the magnesium titanium oxide Mg₇TiO₉ (I4/mcm) was studied in HSE06, where its mass density equals 3.61 g/cm³ and its formation energy with respect to competing phases equals 25 meV per atom.
Within r2SCAN, alpha-osmium tetraphosphide is found to have a mass density of 6.72 g/cm³, a formation energy with respect to competing phases of 17 meV per atom and an atomization energy per atom of 4.78 eV per atom. In experiments on OsP4 (P21/c), the density is 6.78 g/cm³ (r (CdP4 type), 298 K, X-ray density).
Within r2SCAN, MnP-type cobalt arsenide is found to have a mass density of 8.42 g/cm³, a formation energy with respect to competing phases of 17 meV per atom, an atomization energy per atom of 3.99 eV per atom and a density of states at the Fermi energy of 0.35 per eV per atom. Experiment gives it a density of 8.22 g/cm³ (300 K).
Within r2SCAN, Be₂CdGe₅As₂Te₂ (P4̄m2) is found to have a mass density of 5.29 g/cm³, a formation energy with respect to competing phases of 49 meV per atom and an atomization energy per atom of 3.40 eV per atom.
the cesium hafnium zirconium nitride CsHf₆Zr₃N₁₂ (P31m) was studied in r2SCAN, where its mass density equals 7.70 g/cm³, its atomization energy per atom equals 6.88 eV per atom and its density of states at the Fermi energy equals 0.212 per eV per atom.
Mn₂Cu₂In₃ intermetallic (Pnma) was studied in r2SCAN, where its mass density equals 7.54 g/cm³, its formation energy with respect to competing phases equals 117 meV per atom, its atomization energy per atom equals 3.03 eV per atom and its density of states at the Fermi energy equals 0.48 per eV per atom.
Within r2SCAN, sodium calcium phosphate (Pnma) is found to have a mass density of 2.98 g/cm³, a formation energy with respect to competing phases of 17 meV per atom and an atomization energy per atom of 5.41 eV per atom. Experiment gives NaCaPO4 (buchwaldite) a density of 3.21 g/cm³.
magnesium cobaltite (P4₁22) was studied in r2SCAN+U, where its mass density equals 5.03 g/cm³ and its formation energy with respect to competing phases equals 75 meV per atom.
the barium magnesium molybdenum oxide BaMg₃Mo₆O₁₆ (R3̄m) was studied in r2SCAN, where its mass density equals 5.03 g/cm³ and its atomization energy per atom equals 5.62 eV per atom.
tin telluride (R3̄) was studied in r2SCAN+rVV10, where its mass density equals 4.59 g/cm³, its formation energy with respect to competing phases equals 171 meV per atom and its atomization energy per atom equals 3.10 eV per atom. When SnTe (Fm-3m) is measured, the cohesive energy is 2.94 eV per atom (heats of formation). When SnTe (cubic, Fm-3m) is measured, the density is 6.445 g/cm³ (298 K).
Within r2SCAN+U, Ag2MoO5 (C2/c) is found to have a mass density of 5.83 g/cm³ and a formation energy with respect to competing phases of 77 meV per atom.
In₈CAs₇HS₃₁ (P1) was studied in r2SCAN+rVV10, where its mass density equals 3.38 g/cm³, its formation energy with respect to competing phases equals 125 meV per atom and its atomization energy per atom equals 3.35 eV per atom.
Within r2SCAN, Ba8Mo8O31(O2) (P1) is found to have a mass density of 4.91 g/cm³, a formation energy with respect to competing phases of 24 meV per atom and an atomization energy per atom of 5.85 eV per atom.
Within r2SCAN, TiPt₅Al intermetallic (P4/mmm) is found to have a mass density of 16.02 g/cm³, a formation energy with respect to competing phases of 20 meV per atom, an atomization energy per atom of 6.13 eV per atom and a density of states at the Fermi energy of 0.33 per eV per atom.
Cu₆P₂Se₅S₃ (Pm) was studied in r2SCAN, where its mass density equals 5.07 g/cm³, its formation energy with respect to competing phases equals 0 meV per atom and its atomization energy per atom equals 3.50 eV per atom.
Within r2SCAN+D4, the niobium sulfide Nb₂S (P6₃/mmc) is found to have a mass density of 7.19 g/cm³, a formation energy with respect to competing phases of 150 meV per atom and a density of states at the Fermi energy of 0.68 per eV per atom.
Within r2SCAN+rVV10, GeAsS₃F (C2/m) is found to have a mass density of 3.21 g/cm³, a formation energy with respect to competing phases of 36 meV per atom and an atomization energy per atom of 3.60 eV per atom.
Within r2SCAN+rVV10, KNb2Cl9 (P63/mmc) is found to have a mass density of 2.52 g/cm³, a formation energy with respect to competing phases of 49 meV per atom and an atomization energy per atom of 3.89 eV per atom.
the tantalum vanadium nitride Ta₂VN₅ (Cmcm) was studied in r2SCAN, where its mass density equals 8.22 g/cm³, its formation energy with respect to competing phases equals 171 meV per atom and its atomization energy per atom equals 6.58 eV per atom.
SbSiSe (Pnna) was studied in r2SCAN+rVV10, where its mass density equals 4.42 g/cm³ and its atomization energy per atom equals 3.64 eV per atom.
Within r2SCAN, the mercury gallium sulfide Hg₃Ga₂S₆ (P2₁) is found to have a mass density of 5.85 g/cm³, a formation energy with respect to competing phases of 30 meV per atom and an atomization energy per atom of 2.72 eV per atom.
Ca₈Y₄Cu₃O₆N₆ (Immm) was studied in r2SCAN, where its mass density equals 4.46 g/cm³, its formation energy with respect to competing phases equals 67 meV per atom, its atomization energy per atom equals 5.45 eV per atom and its density of states at the Fermi energy equals 0.15 per eV per atom.
Within r2SCAN, TmAlO₃ perovskite is found to have a mass density of 8.18 g/cm³.
Within r2SCAN+U, trirutile Ta₂VO₆ is found to have a mass density of 8.09 g/cm³ and a formation energy with respect to competing phases of -60 meV per atom.